Task: estimate the r²SCAN molecular dynamics result for one impact of a neutral 50 eV Ar atom on H-terminated Si(100)-(2×1) (one H per dimer atom) (incident at 75° from the normal, on a line that passes 1.61 Å from H 1.4 Å above the top and 0.75 Å from H 1.4 Å above the top, slab at 0 K, depths below the host's highest atom, negative above it) (remark: one trajectory, not a mean).
Answer: depth of the impinging particle after 175.3 fs of simulation time -4.45 Å

Q: What does r²SCAN molecular dynamics give for one impact of a neutral 35 eV Ar atom on pristine Si<sub>0.5</sub>Ge<sub>0.5</sub>(100) in the p(2×2) asymmetric-dimer configuration (incident along the normal, aimed at a point 0.1 Å from the highest Si atom, on a line that passes 0.10 Å from Si 0.9 Å below the top and 1.97 Å from Ge 3.1 Å below the top, slab at 0 K, depths below the host's highest atom, negative above it) (remark: the slab is thin for this impact; one trajectory, not a mean)?
A: The depth of the impinging particle after 1 fs of simulation time is -3.02 Å, the depth of the impinging particle after 6 fs of simulation time is -2.37 Å, the depth of the impinging particle after 11 fs of simulation time is -1.72 Å, the depth of the impinging particle after 16.1 fs of simulation time is -1.07 Å, the depth of the impinging particle after 21.7 fs of simulation time is -0.44 Å and the depth of the impinging particle after 23 fs of simulation time is -0.32 Å.